1. NpHgK2Cl6 (space group R3): r2SCAN+rVV10 nearest neighbours (Np–Cl) 2.61 Å, nearest neighbours (K–Cl) 3.08 Å, nearest neighbours (Hg–Cl) 3.54 Å
2. La5Sc (space group Cmmm): r²SCAN shear modulus 17.9 GPa, Young's modulus 42.8 GPa, Poisson ratio 0.20, density 5.75 g/cm³, hydrostatic bulk modulus 23.6 GPa, universal anisotropy index 0.63
3. SrAg3Ga3 (space group R-3m): r²SCAN field gradient Vzz (Sr) -1.72 ×10²¹ V/m², field gradient's asymmetry (Sr) 0.00, quadrupole coupling size (Sr) 12.7 MHz, highest NQR line (Sr) 2.12 MHz, field gradient Vzz (Ag) 5.03 ×10²¹ V/m², field gradient's asymmetry (Ag) 0.60
4. Ni2SnAs (space group Pmmn): r²SCAN states at Fermi level with spin-orbit coupling 0.62 per eV per atom